Simulation summary

When a surface Mo atom (bonded to 10 Mo, and to N of the adsorbate; 0.1 Å above the adsorbate-free surface's top heavy atom; one of 2 alike) beside the adsorbed product of the step N2H4 → NHNH2* + H* (N2H4 dissociates at a bond to H) on clean Mo(110) surface (adsorbed at a surface density of 0.89 × 10¹⁴ per cm²) is calculated with PBEsol ΔSCF on r2SCAN+rVV10 geometries (remark: the product may have lower forms), the Mo 3d5/2 BE (vs. EF, one-point calibration to experiment) is 227.75 eV and the Mo 3d5/2 binding energy shift relative to the substrate peak is -0.14 eV.